Computed values

According to rev-vdW-DF2, the reaction HI* → H* + I* on Mo(110) precovered with 12.5 CO per nm² (1.12 nm² cell) (remark: this method missed its lab check on clean surfaces' barriers; the saddle is mainly another motion than the bond's breaking) has an activation barrier from the adsorbed reactant of 0.68 eV, a reverse activation barrier from the separately adsorbed products of 1.98 eV and an energy of the transition state relative to the gas-phase reactant of 0.54 eV.

At the rev-vdW-DF2 level, Co(CH$_2$CHCH$_2$)(CO)$_3$* → Co(CH$_2$CHCH)(CO)$_3$* + H* on the Si-terminated CoSi$_2$(111) surface with 6.1 CH$_2$CHCH$_2$/nm² preadsorbed (supercell area of 1.49 nm²) (remark: this method missed its lab check on clean surfaces' barriers; the surface itself rearranges) shows an activation barrier from the adsorbed reactant of 2.34 eV and an energy of the transition state relative to the gas-phase reactant of 1.83 eV.

At the rev-vdW-DF2 level, the reaction Ni(CH2CHCH2)(Cp)* → Ni(CH2CHCH)(Cp)* + H* on Ni/Si-terminated NiSi(111) precovered with 4.3 I per nm² (supercell area of 1.16 nm²) (remark: this method missed its lab check on clean surfaces' barriers; the layer rearranges into a higher form than its reference, and a lower one may exist) shows an activation barrier from the adsorbed reactant of 1.05 eV.

At the RPBE//rev-vdW-DF2 level, the reaction SiH$_3$Cl* → SiH$_3$* + Cl* on Co/Si-terminated CoSi(100) precovered with 1.9 (EtCp) per nm² (supercell area of 1.56 nm²) (remark: it may split as it lands) shows an activation barrier from the adsorbed reactant of 0.55 eV.

According to optB88-vdW//rev-vdW-DF2, the reaction Mo(NH3)Br3* → MoBr3* + NH3* on Mo/N-terminated β-Mo2N(001) (remark: the same calculation in rev-vdW-DF2 missed its lab check; the barrier may be far too high, as the path may not begin at the reactant's lowest pose; a reactant or product has no intact minimum; further bonds break past the saddle) has an activation barrier from the adsorbed reactant of 0.53 eV.

According to optB88-vdW//rev-vdW-DF2, the reaction SiCl$_4$* → SiCl$_3$* + Cl* on Ru/Si-terminated CsCl-type RuSi(110) precovered with 12.3 O per nm² (supercell area of 0.97 nm²) (remark: the same calculation in rev-vdW-DF2 missed its lab check on clean surfaces' barriers; the surface itself rearranges; the layer rearranges into a lower form than its reference; an adsorbed state may be short-lived; the layer has a lower arrangement that the search missed; counts from the reactant's rearranged layer; the search may have missed a lower arrangement of the layer; may include a further rebuilding of the surface; only an estimate, as no saddle converged; DFT didn't follow the whole path) has an activation barrier from the adsorbed reactant of 2.12 eV.

At the optB88-vdW//rev-vdW-DF2 level, the reaction Si(CH3)3(OC(CH3)(CHC(CH3)(O)))* → Si(CH3)2(OC(CH3)(CHC(CH3)(O)))* + CH3* on Cu(111) (remark: the same calculation in rev-vdW-DF2 missed its lab check) shows an activation barrier from the adsorbed reactant of 1.84 eV and an energy of the transition state relative to the gas-phase reactant of 0.59 eV.

According to RPBE//rev-vdW-DF2, scission of surface-bound HCOOH into surface-bound HCO and OH on Ir(100) has an activation barrier from the adsorbed reactant of 0.49 eV and an energy of the transition state relative to the gas-phase reactant of 0.29 eV.

According to r2SCAN+rVV10//rev-vdW-DF2, the reaction SiHCl3* → SiHCl2* + Cl* on Si-terminated tetragonal MoSi2(112) precovered with 4.0 N(CH3)2 per nm² (1.24 nm² cell) (remark: the same calculation in rev-vdW-DF2 missed its lab check on clean surfaces' barriers; the barrier may be too low, as DFT didn't follow the whole path) has an activation barrier from the adsorbed reactant of 1.18 eV, a reverse activation barrier from the separately adsorbed products of 1.70 eV and an energy of the transition state relative to the gas-phase reactant of 0.84 eV.

At the r2SCAN+rVV10//rev-vdW-DF2 level, the reaction Hf(NH2)I3* → Hf(NH)I3* + H* on Hf/N-terminated HfN(100) (remark: the same calculation in rev-vdW-DF2 missed its lab check) shows an activation barrier from the adsorbed reactant of 1.38 eV.

According to RPBE//rev-vdW-DF2, the decomposition of surface-bound RhH(CO)$_4$ to surface-bound Rh(CO)$_4$ and hydrogen adatom on Rh(111) (remark: a bond is so stretched that an adsorbate may be little more than its pieces; it probably has a faster way to split) has an activation barrier from the adsorbed reactant of 0.05 eV.

At the r2SCAN+rVV10//rev-vdW-DF2 level, the reaction dmap* → CH3N(CH3)CH2C(CH3)O* + H* on Al-terminated Ni2Al3(10-11) (dmap: 1-dimethylamino-2-propoxide) (remark: the same calculation in rev-vdW-DF2 missed its lab check; the barrier may be too low, as DFT didn't follow the whole path) shows an activation barrier from the adsorbed reactant of 1.66 eV.